{"compound": "hexagonal Mg₆B₂N", "space_group": "P6̄m2", "method": "GGA-PBEsol", "total magnetic moment per atom [Bohr magnetons per atom]": 0.0}
{"compound": "Na3NbO4", "space_group": "I-43m", "method": "r2SCAN meta-GGA", "total magnetic moment per atom [Bohr magnetons per atom]": 0.0}
{"compound": "orthorhombic Ni₂TcNb₅B₆", "space_group": "Amm2", "method": "r2SCAN meta-GGA", "total magnetic moment per atom [Bohr magnetons per atom]": 0.0}
{"compound": "monoclinic Pb₂SiS₄", "space_group": "P2₁/c", "method": "r²SCAN+rVV10", "total magnetic moment per atom [Bohr magnetons per atom]": 0.0}
{"compound": "tetragonal Pt₂LaSi₂", "space_group": "I4/mmm", "method": "r2SCAN meta-GGA", "total magnetic moment per atom [Bohr magnetons per atom]": 0.0}
{"compound": "monoclinic LiGeTaO₅", "space_group": "P2₁/c", "method": "r²SCAN+rVV10", "total magnetic moment per atom [Bohr magnetons per atom]": 0.0}
{"compound": "orthorhombic Ge₃AsP₃", "space_group": "Pnma", "method": "HSE06 hybrid DFT", "total magnetic moment per atom [Bohr magnetons per atom]": 0.0}
{"compound": "orthorhombic SnNa₂BrCl₃", "space_group": "Imm2", "method": "r²SCAN+rVV10", "total magnetic moment per atom [Bohr magnetons per atom]": 0.0}
{"compound": "thortveitite-type Sc₂Ge₂O₇", "space_group": "C2/m", "method": "r2SCAN meta-GGA", "total magnetic moment per atom [Bohr magnetons per atom]": 0.0}
{"compound": "monoclinic CoFeSi₂", "space_group": "P2₁/m", "method": "r2SCAN meta-GGA", "total magnetic moment per atom [Bohr magnetons per atom]": 0.0}
{"compound": "tetragonal PbCaS₂", "space_group": "I4₁/amd", "method": "r2SCAN meta-GGA", "total magnetic moment per atom [Bohr magnetons per atom]": 0.0}
{"compound": "tetragonal Pd₃WTa₄Se", "space_group": "P4/nmm", "method": "r2SCAN meta-GGA", "total magnetic moment per atom [Bohr magnetons per atom]": 0.0}